Computed values

With r2SCAN+rVV10, we obtain for CdCuCsSe₂ (space group No. 119) a heat of formation of -0.81 eV per atom.